- 3R-GaCuO2: HSE06 hybrid DFT (remark: doubtful: it includes the strain energy of another functional's geometry) ΔE_f -1.4 eV per atom
- CaAgBi in P-6m2, on the lattice of CaAgSb: HSE06 hybrid DFT average DOS within approximately ±0.2 eV of the Fermi level 0.190 states/eV per atom
- BaScTe2F in P4/mmm: WC Voigt–Reuss–Hill shear modulus 34.10 GPa, VRH-averaged elastic modulus E 85.13 GPa, elastic constant C11 113.6 GPa, elastic constant C12 31.63 GPa, elastic constant C13 21.17 GPa, elastic constant C33 132.3 GPa
- WTiSe4 in Cmmm: DFT-LDA V/N 21 A^3/atom
- BaCdTiSe4 in P2_1/m: SevenNet-0 (machine-learned potential) V/N 30 A^3/atom
- Nb7Pt in R-3m: DFT (PBEsol) theoretical E_gap 0.0 eV
- CdGa2SnAs4 in I-42m: DFT (PBEsol) V/N 25 A^3/atom
- Zr2Fe3Ni in R-3m: SevenNet-l3i5 (machine-learned potential) (remark: not the ground state; without LO-TO splitting) top zone-centre optical mode 293 cm⁻¹
- Pb8S5SeTe2 in P2/m, +3% uniaxial strain along [001]: PET-MAD-S 1.6 (machine-learned potential) V/N 29 A^3/atom
- Sr2Ca2AsBiO in I4mm, -3% biaxial strain in the (110) plane: r2SCAN meta-GGA strain perpendicular to the (110) plane 1.173 %
- SiC (silicon carbide) in P3m1, +2.25% shear strain between [11-20] and [0001]: DFT-LDA electron band mass 0.35 mₑ [measured: unstrained SiC (phase not stated): electron mass 0.6 m_e]
- ZrFeCoGa in F-43m: r2SCAN meta-GGA bulk modulus 188 GPa
- Sc6IrCo5 in Cmmm: r2SCAN meta-GGA theoretical E_gap 0.0 eV
- TiB in Pnma, +1.2% biaxial strain in the (010) plane: HSE06 hybrid DFT average DOS within approximately ±0.2 eV of the Fermi level 0.344 states/eV per atom, strain energy 5.230 meV per atom, direction-averaged in-plane stress σ_ip (positive for tension) 6.440 GPa
- Ca4TeSF4 in Cmmm: M11-L theoretical lowest direct band-gap energy E_dir 3.202 eV
- YNb2Ru3 in P4/mmm: MS-B86bl average DOS within approximately ±0.2 eV of the Fermi level 0.829 states/eV per atom